Crystal & Functional & Result \\
\hline
HgₓMg₁₋ₓS (x = 0.0625)/Ge heterostructure, coherently strained to (110)-oriented Ge & HSE06 + SOC & hole barrier from the first layer into the second layer -2.915 eV; computed energy gap of the first layer 3.793 eV; computed energy gap of the second layer 0.716 eV \\
TiSi2 on Si(001), with segregated Sn & DFT (r2SCAN) & interface energy per unit area 1.58 J m-2 \\